First-principles data

crystal; theory; remark; log10 kf(200 °C) in s⁻¹; log10 kf(300 °C) in s⁻¹; log10 kf(400 °C) in s⁻¹; log10 of the site-normalized backward rate constant in s⁻¹ at unit coverages, 300 °C
breakdown of CHCHCCHCHCHC already adsorbed on rhodium (100) into CCHCHCHC* and C2H2*; harmonic transition-state theory on rev-vdW-DF2; this method missed its lab check on barriers; 1.5; 3.5; 5.0; 0.7